Sn on Si's site near the interface of SiO2 on Si0.75Ge0.25(001) strained to Si, 1.1 Å into the amorphous SiO2 from interface 1, at a site bonded to 4 O by HISS (remark: one site in one model; the same calculation in HSE06 missed its lab check) => U_eff (q = -1) -1.15 eV
an O vacancy near the interface of amorphous HfO2 on amorphous In2O3, 3.7 Å into the amorphous In2O3 from interface 1, at a site bonded to 3 In by HISS (remark: one site in one model; a lower structure may be missing; the same calculation in HSE06 missed its lab check) => U_eff (q = +1) -0.72 eV
Ga-site vacancy close to the interface of SiO2 on the polar Al0.25Ga0.75N faces, 5.8 Å into the Al0.25Ga0.75N from interface 1, the metal face, (0001), of Al0.25Ga0.75N against SiO2, at a site bonded to 4 N by DFT-HSE06 (remark: one site in one model; not converged with the cell's size; an unsure charge correction; a broken-symmetry spin state; this method missed its lab check) => U_eff (q = -1) 0.63 eV
an N dangling bond (backed by two Si) near the interface of Si3N4 on GaN(1-100), 3.4 Å into the amorphous Si3N4 from interface 2 by HISS (remark: one site in one model; the same calculation in HSE06 missed its lab check) => U_eff (q = 0) 0.34 eV
C interstitial near the nitrided SiO2–4H-SiC(11-20) interface, 0.9 Å into the 4H-SiC from interface 2, bonded to 1 C + 2 Si at charge +2, bonded to 4 Si at charge -2 by DFT-HSE06 (remark: one site in one model; the defect moves or rebonds away from this site; its depth differs with its charge; this method missed its lab check) => U_eff (q = +1) 1.42 eV
V_Al near the Si3N4/Al0.25Ga0.75N interface on the polar faces of Al0.25Ga0.75N, 3.2 Å into the Al0.25Ga0.75N from interface 1, the metal face, (0001), of Al0.25Ga0.75N against Si3N4, at a site bonded to 4 N by DFT-r2SCAN (remark: one site in one model; the defect moves or rebonds away from this site; the same calculation in HSE06 missed its lab check) => U_eff (q = -1) 0.39 eV
V_O near the a-SiO2/1L-MoS2 interface, 7.3 Å into the amorphous SiO2 from interface 2, at a site bonded to 2 Si by HSE06+D3(BJ) (remark: one site in one model; not converged with the cell's size; this method missed its lab check) => U_eff (q = +1) -2.40 eV
hydrogen interstitial near the interface between orthorhombic HfO2(100) and amorphous Al2O3, 6.3 Å into the orthorhombic HfO2 from interface 2, bonded to 1 O at charge +1, bonded to 2 Hf at charge -1 by DFT-HSE06 (remark: one site in one model; the H stays a proton, with its electrons on the stack's own atoms; its depth differs with its charge; this method missed its lab check) => U_eff (q = 0) -3.33 eV
H interstitial at the SiO2/Si0.5Ge0.5(001) interface (Si0.5Ge0.5 strained to Si), 1.1 Å into the amorphous SiO2 from interface 2, bonded to 1 O at charge +1, bonded to 1 Si at charge -1 by DFT-r2SCAN (remark: one site in one model; its rebonding leaves an atom further out short of a bond; the same calculation in HSE06 missed its lab check) => U_eff (q = 0) 0.30 eV
Al2O3/In0.5Ga0.5As(110) with Ga_As near the interface, 5.1 Å into the In0.5Ga0.5As from interface 1, the upper (110) face of In0.5Ga0.5As against Al2O3, at a site bonded to 2 Ga + 2 In by DFT-HSE06 (remark: one site in one model; this method missed its lab check) => U_eff (q = +1) 0.17 eV, U_eff (q = 0) 0.40 eV, U_eff (q = -1) 0.28 eV
Cu replacing In near the interface of an amorphous HfO2 layer on amorphous In3GaZn2O8, 0.6 Å into the amorphous In3GaZn2O8 from interface 2, at a site bonded to 6 O by DFT-r2SCAN (remark: one site in one model; includes a wider rearrangement of the stack; involves a charge at which the stack's own anions bond to each other; not converged with the cell's size; a broken-symmetry spin state) => U_eff (q = +1) -0.94 eV
N on O's site near the interface of amorphous Al2O3 on amorphous InGaZnO4, 0.6 Å into the amorphous InGaZnO4 from interface 2, at a site bonded to 1 Al + 1 Ga + 1 In by HISS (remark: one site in one model; includes a wider rearrangement of the stack; not converged with the cell's size; an unsure charge correction; the same calculation in HSE06 missed its lab check) => U_eff (q = +2) -0.66 eV, U_eff (q = +1) 1.15 eV
V_Ge near the GeO2/Ge(001) interface, 7.9 Å into the Ge from interface 1, at a site bonded to 4 Ge by TASK (remark: one site in one model; a nearby site is lower; a lower state of another sort isn't counted; not converged with the cell's size; the same calculation in HSE06 missed its lab check) => U_eff (q = -3) 0.31 eV
vacancy on the Si site near the interface of the HfO2/SiO2 layers on Si(001), 7.2 Å into the Si from interface 1, the upper (001) face of Si against SiO2, at a site bonded to 4 Si by DFT-r2SCAN (remark: one site in one model; a nearby site is lower; a lower state of another sort isn't counted; the defect moves or rebonds away from this site; the same calculation in HSE06 missed its lab check) => U_eff (q = 0) 0.27 eV, U_eff (q = -1) 0.36 eV
W on Ga's site near the interface of amorphous HfO2 on amorphous InGa3Zn2O8, 0.9 Å into the amorphous InGa3Zn2O8 from interface 2, at a site bonded to 4 O by HISS (remark: one site in one model; includes a wider rearrangement of the stack; not converged with the cell's size) => U_eff (q = +2) 1.11 eV
an interstitial O2 molecule in amorphous Ga-Zn oxide (Ga:Zn = 1:1), mean over sites beside voids by HISS (remark: a learned potential made the glass; not checked against measurements, and a related check on crystals missed) => effective U parameter (correlation energy) 0.06 eV